ordered In0.125Al0.875N (Cm), interstitial Ar (Ar_i), ordered alloy, under the most favorable growth conditions for the defect, Δμ_Ar = 0 eV relative to the elemental phase by r2SCAN with HSE06 band edges (remark: a lower state may be missing; not checked against measurements) -> formation energy at the VBM for charge state +1 7.30 eV, formation energy at the VBM for charge state 0 9.53 eV, formation energy at the VBM for charge state -2 19.30 eV, midgap formation energy 9.53 eV